DFT results

| Crystal | Space group | Theory | m_h* (3° from b) [m0] |
|---|---|---|---|
| Cs₄Pd(PO₄)₂ | P-1 | r2SCAN | 22 |